Simulation summary

Task: estimate the DFT-r2SCAN result for the Zr3BSe2(10-11) surface [P6_3/mmc, hexagonal].
Answer: surface energy γ 1.69 J/m2